First-principles data

Within DFT-r2SCAN, LaPbAlNbO₆ [No. 129] is found to have a formation energy of -2.82 eV per atom.

Within DFT (LDA), WReSSe₃ [No. 156] (remark: doubtful: it includes the strain energy of another functional's geometry) is found to have a formation energy of -0.46 eV per atom.

ReWS₄ [No. 187] was studied in MACE-MPA-0 (machine-learned potential) (remark: doubtful: it includes the strain energy of another functional's geometry), where its formation energy equals -0.55 eV per atom.

IrCo₃GeSi₃ [No. 146] was studied in SevenNet-l3i5 (machine-learned potential), where its formation energy equals -0.52 eV per atom.